Computed values

| Crystal | Space group | Theory | Result | experiment |
|---|---|---|---|---|
| rhombohedral Sc3N2H2 | No. 166 | DFT-PBE | density 3.78 g/cm³; energy above competing phases -4 meV/atom; cohesive energy 5.30 eV/atom; states at Fermi level 0.25 per eV per atom | - |
| tetragonal TiHf2Sb | No. 121 | DFT (r2SCAN) | density 10.41 g/cm³; energy above competing phases 75 meV/atom; cohesive energy 5.36 eV/atom; states at Fermi level 0.79 per eV per atom | - |
| tetragonal WOBr3 | No. 102 | DFT (r2SCAN) | density 5.38 g/cm³; energy above competing phases 12 meV/atom; cohesive energy 4.05 eV/atom | WOBr3 (phase not stated): density 5.87 g/cm³ |
| orthorhombic PtK2As2 | No. 63 | DFT (r2SCAN) | density 4.99 g/cm³; energy above competing phases 6 meV/atom; cohesive energy 3.25 eV/atom | - |
| CsLiO | P21/c | r²SCAN+rVV10 | density 4.54 g/cm³; cohesive energy 3.33 eV/atom | - |
| tetragonal ZnAgTlTe2 | No. 119 | r²SCAN+rVV10 | density 7.58 g/cm³; energy above competing phases 84 meV/atom; cohesive energy 2.72 eV/atom | - |
| Zr2Os | P-3m1 | DFT (r2SCAN) | density 10.89 g/cm³; cohesive energy 6.81 eV/atom; states at Fermi level 0.601 per eV per atom | - |
| monoclinic AlYbF5 | No. 15 | DFT (r2SCAN) | density 5.17 g/cm³; energy above competing phases 21 meV/atom; cohesive energy 5.35 eV/atom | - |
| Na5LiBi2 | R-3m | r²SCAN+rVV10 | density 4.28 g/cm³; energy above competing phases 62 meV/atom; cohesive energy 2.01 eV/atom | - |
| rhombohedral LiBiC2O6 | No. 148 | DFT (r2SCAN) | density 5.09 g/cm³; energy above competing phases 0 meV/atom; cohesive energy 5.22 eV/atom | - |
| cubic MgLa3N | No. 221 | DFT (r2SCAN) | density 5.43 g/cm³; energy above competing phases -37 meV/atom; cohesive energy 4.37 eV/atom; states at Fermi level 0.86 per eV per atom | - |
| cubic Tl4Te3 | No. 220 | r²SCAN+rVV10 | density 8.93 g/cm³; energy above competing phases 38 meV/atom; cohesive energy 2.69 eV/atom; states at Fermi level 0.46 per eV per atom | - |
| Ag2TaNbO6 | C2/m | DFT (r2SCAN) | density 6.82 g/cm³; energy above competing phases -3 meV/atom; cohesive energy 5.88 eV/atom | - |
| LiN3 | P6/mmm | DFT (r2SCAN) | density 1.41 g/cm³; energy above competing phases -6 meV/atom; cohesive energy 4.15 eV/atom; states at Fermi level 0.38 per eV per atom | LiN3 (C2/m): density 1.83 g/cm³ (298 K) |
| tetragonal SrLiH2I | No. 99 | DFT (r2SCAN) | density 3.34 g/cm³; energy above competing phases 77 meV/atom; cohesive energy 2.79 eV/atom | - |
| rhombohedral Ni2TlS3 | No. 166 | DFT (r2SCAN) | density 5.92 g/cm³; energy above competing phases -11 meV/atom; cohesive energy 3.86 eV/atom | - |